According to DFT (r2SCAN), an In atom (bonded to 6 O at 2.10 to 2.23 Å) in a-InGaZnO₄ obtained at a quenching rate of 3 K ps⁻¹ (defect-free quenched configuration #5) (remark: such values missed their lab check, which had only other elements; a learned potential made the glass) has a C_Q (e²qQ/h) of ¹¹⁵In of -142 MHz and a quadrupolar asymmetry of 0.55.